Calculated properties

Formula & Symmetry & System & Method & Remark & Result \\
\hline
m-HfO2(001)/a-SiO2 heterostructure & - & O atom (bonded to 1 H at 0.98 Å, 1 Si at 1.67 Å and 1 Hf at 2.39 Å; bonded to the added H; 0.8 Å into the amorphous SiO2 from the interface) at interstitial H (charge +1; 1.7 Å into the amorphous SiO2 from the interface) in a stack & HSE06 ΔSCF & atoms' shifts narrowly missed their lab check; one small model of the interface & change in the same atom's O 1s binding energy on introducing the defect 3.19 eV \\
hexagonal zirconium diboride (ZrB2) & P6/mmm, #191 & vacancy-mediated migration of chromium, replacing zirconium, with a zirconium-site vacancy as its partner & PBEsol on r2SCAN geometries & not checked against measurements; may not be converged with the cell's size & Eb(solute–vacancy), with Eb > 0 for attraction 0.41 eV \\
amorphous 1:1:2 indium-gallium-zinc oxide & - & 18 Ga atoms, sample 8, generated by quenching, no defect introduced & r2SCAN with semicore states & such values missed their lab check; a learned potential made the glass & mean abs(C_Q) of Ga-71 over all sites 14.9 MHz; average absolute nuclear quadrupole coupling constant (C_Q) of ⁷¹Ga for the 16 sites with 4-fold oxygen coordination 15.4 MHz \\
am-InGaZnO4 with a surface OH concentration of 6.9 per nm² & - & N atom (in C4H13HfN2O; bonded to 2 C and Hf) of the adsorbed product of the step O-Hf(NMe2)3* + H2O → O-Hf(NMe2)2(OH)* + HNMe2 (earlier: Hf(NMe2)4 binds at O-H and loses NMe2 as HNMe2), at a coverage of 0.86/nm² & HSE06 ΔSCF on r2SCAN+rVV10 geometries & not checked against measurements; one small patch, and a learned potential made the glass; the surface is metastable, as it has a lower form; the product may have lower forms & N 1s binding energy shift relative to N bonded to 2 C and one Hf in gas-phase TDMAH -0.39 eV \\